Computed values

an isolated pair of neutral As and Ru atoms (lowest electronic state found, spin-unrestricted) was studied in scalar-relativistic Hartree-Fock (remark: unlike r2SCAN's), where its net number of unpaired spins (1.8 Å apart) equals 5 and its net number of unpaired spins (2 Å apart) equals 5. Within LAK + Boltzmann transport with a constant mean free path, CaIrSn2 in Cmcm (r2SCAN structure, axes a < c < b) (remark: not checked against measurements) is found to have a transverse orbital magnetoresistance Δρ/ρ (averaged over three axes, with field times mean free path at 100 T nm) of 1.5 %, a transverse orbital magnetoresistance Δρ/ρ (averaged over three axes, with field times mean free path at 1000 T nm) of 37 %, a longitudinal orbital magnetoresistance Δρ/ρ (averaged over three axes, with field times mean free path at 100 T nm) of 0.44 % and a longitudinal orbital magnetoresistance Δρ/ρ (averaged over three axes, with field times mean free path at 1000 T nm) of 9.4 %. ZrBr in R-3m (r2SCAN structure) was studied in HSE06 + Boltzmann transport with a constant mean free path (remark: not checked against measurements; without dispersion, so weakly bound layers or chains may lie too far apart; its Fermi surface is small, so slight doping could change this greatly; it has a gap, or nearly one, in some functional, so may be no metal), where its transverse orbital magnetoresistance Δρ/ρ (averaged over three axes, with field times mean free path at 100 T nm) equals 1.6 %, its transverse orbital magnetoresistance Δρ/ρ (averaged over three axes, with field times mean free path at 1000 T nm) equals 93 %, its longitudinal orbital magnetoresistance Δρ/ρ (averaged over three axes, with field times mean free path at 100 T nm) equals 0.29 % and its longitudinal orbital magnetoresistance Δρ/ρ (averaged over three axes, with field times mean free path at 1000 T nm) equals 2.2 %. a substrate-free ZrO2 film with a thickness of 5 cation layers, cut parallel to the (111) plane of the polar Pca21 crystal (polar c axis, 4 O replaced with F (2 F per O) on each face of a 46 Å² surface cell) was studied in r2SCAN+rVV10 (remark: not checked against measurements), where its mean cation Bader charge in cation layer 1 (counted from the polarization's positive face) equals 2.74 e, its mean cation Bader charge in cation layer 2 (counted from the polarization's positive face) equals 2.68 e, its mean cation Bader charge in cation layer 3 (counted from the polarization's positive face) equals 2.68 e, its mean cation Bader charge in cation layer 4 (counted from the polarization's positive face) equals 2.69 e and its mean cation Bader charge in cation layer 5 (counted from the polarization's positive face) equals 2.76 e. A Zn atom (bonded to 4 O; 3.59 Å from the defect) at an O vacancy holding one H (charge +1; as H on metal; the missing O was bonded to 1 In and 3 Zn; nearest metals Zn at 1.8 Å, In at 2.1 Å, Zn at 2.3 Å, Zn at 2.5 Å and Zn at 3.6 Å) in amorphous 1:1:2 indium-gallium-zinc oxide was studied in r2SCAN meta-GGA (remark: such values missed their lab check; a learned potential made the glass), where its quadrupole coupling C_Q of ⁶⁷Zn equals -16.2 MHz and its field-gradient asymmetry η equals 0.20. Within optB88-vdW//PBE0-D3(BJ), the gas-phase reaction SiH3N(C(CH3)(NCH3))(CH3) → SiH3N(C(CH3)(N))(CH3) + CH3 (remark: not checked against measurements) is found to have a reaction enthalpy at 298 K of 321.0 kJ/mol. the gas-phase reaction PbOCl2⁻ → PbOCl + Cl⁻ was studied in ωB97M-V//ωB97X-D3(BJ) (remark: not checked against measurements), where its dissociation energy at 0 K equals 2.05 eV. Within harmonic transition-state theory on RPBE//rev-vdW-DF2, the reaction Zn(C2H5)(acac)* → Zn(acac)* + C2H5* on Rh(111) (acac: acetylacetonate) (remark: the reactant is unbound in this method, so this means little) is found to have a log10 of the forward rate constant in s⁻¹ (200 °C) of 12.6, a log10 of the forward rate constant in s⁻¹ (300 °C) of 12.6 and a log10 of the forward rate constant in s⁻¹ (400 °C) of 12.6. Within ωB97M-V//ωB97X-D3(BJ), the gas-phase dissociative ionization e⁻ + Sn(acac)2 → Sn(acac)⁺ + acac + 2 e⁻ (acac: acetylacetonato) (remark: not checked against measurements) is found to have a thermochemical threshold energy at 0 K of 9.23 eV. An In atom (neighbours O at 2.07, 2.11, 2.23, 2.26 and 2.30 Å; nearest metal Ga at 3.14 Å; 4.44 Å from the defect) at an O vacancy (charge +1; the missing O was bonded to 1 In and 2 Ga; nearest metals Ga at 2.0 Å, In at 2.1 Å, Ga at 2.6 Å, Ga at 2.9 Å and In at 3.6 Å) in amorphous indium gallium oxide with an atomic In:Ga ratio of 2:1 was studied in HSE06 on r2SCAN geometries (remark: not checked against measurements; a learned potential made the glass; the structure isn't a minimum in HSE06; it may ionize in a larger cell; this method's Ga and In couplings were 30 to 70% too small in two measured radicals; the isotropic part lacks core polarization; this form is never the stable one in HSE06), where its isotropic ¹¹⁵In hyperfine coupling equals 463 MHz, its principal ¹¹⁵In hyperfine value (smallest in size) equals 457 MHz, its principal ¹¹⁵In hyperfine value (middle in size) equals 458 MHz and its principal ¹¹⁵In hyperfine value (largest in size) equals 473 MHz. the gas-phase reaction TaEtF4 → TaHF4 + C2H4 was studied in r2SCAN-D4//PBE0-D3(BJ) (remark: not checked against measurements), where its reaction enthalpy at 298 K equals 149.7 kJ/mol. Within ωB97M-V/SMD//B3LYP-D4, aqueous-phase Ge–Si bond scission in the SiGe model cluster Ge(SiH3)(OH)2-SiH3 by H2O with the assistance of ethylenediamine (EDA) (3 additional explicit H₂O, etchant at 1 mol L⁻¹, associative reaction path) (remark: this method missed its lab check) is found to have a Gibbs energy of the reactant complex relative to the separated reactants (25 °C) of 11.3 kJ/mol, a Gibbs energy of the first intermediate relative to the separated reactants (adduct, 25 °C) of 42.0 kJ/mol, a Gibbs energy of the second transition state relative to the separated reactants (Ge-Si breaks, 25 °C) of 93.7 kJ/mol, a Gibbs energy of the second intermediate relative to the separated reactants (with the bond broken and a new group on the center, 25 °C) of 87.1 kJ/mol, a Gibbs energy of the third transition state relative to the separated reactants (H transfer, 25 °C) of 93.5 kJ/mol and a Gibbs energy of the product complex relative to the separated reactants (25 °C) of -12.1 kJ/mol. Within rev-vdW-DF2, H loss from cyclo[C(CH)CCCCHCH]* to the surface, giving cyclo[C(C)CCCCHCH]* + H*, on Ru(10-15) (remark: not checked against measurements) is found to have a reaction energy (each species adsorbed separately) of 0.01 eV. Within PBEsol + Boltzmann transport with a constant mean free path, ZrCuGe in Pnma (r2SCAN structure, axes b < a < c) (remark: the same calculation in r2SCAN missed its lab check) is found to have an apparent carrier density from the size of the mean Hall coefficient at 295 K of 2.24 ×10²² cm⁻³ and a Hall mobility at 295 K per nm of mean free path of 1.40 cm²/(V s). Within HSE06 hybrid DFT, substitutional N at the O site in a-InGaZnO with In:Ga:Zn = 4:2:3 (Fermi level at the CB minimum, reservoirs ½N2 and ½O2) (remark: a learned potential made the glass; not checked against measurements, and a related check on crystals missed) is found to have a standard deviation over sites of the formation energy (charge +1) of 0.31 eV and a standard deviation over sites of the formation energy (charge -1) of 0.33 eV. the gas-phase ion-pair dissociation e⁻ + C2H3Cl → CH2CCl⁺ + H⁻ + e⁻ (parent molecule: chloroethylene) was studied in CCSD(T)//ωB97X-D3(BJ) (remark: not checked against measurements), where its thermochemical threshold energy at 0 K equals 12.08 eV. O at the coincidence interface of Mo(110) with bcc Ta(110) (one solute atom per 0.63 nm², matched at 9:8 surface cells, rotated by 19.5°, Ta strained by 1.1% and 1.1%) was studied in r2SCAN meta-GGA (remark: not checked against measurements; an idealized interface, with no sites tried inside the Ta; an atom of the conductor has entered the other material), where its free-surface segregation energy from an interstitial site in bulk Mo (negative if bound) (solute on the Mo fracture surface) equals -4.08 eV. Within HSE06 hybrid DFT, La_Mo in Mo(110)/a-SiO2/Mo(110) (O excess of 1.8 nm⁻²) (distance to the outermost electrode plane 1.6 Å, interface 1, neighbours: 6 Mo, 2 O, sheet density 8.9×10¹³ cm⁻²) (remark: one site in one model; the defect moves or rebonds away from this site; includes a wider rearrangement of the stack; a hybrid's energy for a metal is a doubtful reference; not checked against measurements) is found to have a formation energy at the electrode's Fermi level (against double hcp La and bcc Mo) of -1.96 eV. Within rev-vdW-DF2, the band of the symmetric C-H stretch of CH3 bonded to O (one mode per cell) at the reacting site after the step N-H* + Hf(MeCp)2Me(OMe) → N-Hf(MeCp)2(OMe)* + CH4 on β-Si3N4(0001) with NH2 and NH coverages of 6.0 and 6.0 nm⁻² (computational cell 1.5 nm² in area) (remark: the product may have lower forms) is found to have a mean length of the stretching bonds of 1.108 Å. Within r2SCAN+rVV10 on rev-vdW-DF2 geometries, an ordered monolayer of the silanetriol C12H28O3Si (O-H* + R-Si(OH)3 → O-Si(OH)2R* + H2O, R = dodecyl) on OH-terminated α-cristobalite SiO2(101) (single silanols, 4.9 nm⁻²) (molecules packed at 4.9 per nm², 2 to a cell) (remark: not checked against measurements; the silanes aren't cross-linked) is found to have a reaction energy per molecule (from the uncoated surface and the gas, negative if favourable) of -1.64 eV. wurtzite Al0.67Sc0.33N with Hf on 18.8% of the cation sites and compensating vacancies on 6.25% of the cation sites (stress-free, one quasi-random Al20Sc16Hf9N48 cell) was studied in r2SCAN+rVV10, where its mean Bader charge of Al equals 2.50 e, its mean Bader charge of Sc equals 1.90 e, its mean Bader charge of Hf equals 2.34 e and its mean Bader charge of N equals -2.11 e. Within B2GP-PLYP-D3(BJ)//ωB97X-D3(BJ), the loss of O⁻ from AlO2 on gas-phase electron attachment to leave neutral AlO (remark: not checked against measurements) is found to have a thermochemical threshold energy at 0 K of 2.53 eV. the gas-phase dissociative ionization e⁻ + TaMe4 → TaMe3 + CH3⁺ + 2 e⁻ was studied in CCSD(T)//ωB97X-D3(BJ) (remark: not checked against measurements; a structure keeps a stray imaginary mode; a ground state's spin is unsure), where its thermochemical threshold energy at 0 K equals 12.80 eV. Within rev-vdW-DF2, SiH3OC(CH3)(CHC(CH3)(O))(ads) on Ir(111) (remark: this method missed its lab check on binding energies; a lower, chelated state may have been missed) is found to have a harmonic free energy of adsorption at 10 Pa (200 °C) of -0.11 eV, a harmonic free energy of adsorption at 10 Pa (300 °C) of 0.18 eV and a harmonic free energy of adsorption at 10 Pa (400 °C) of 0.48 eV.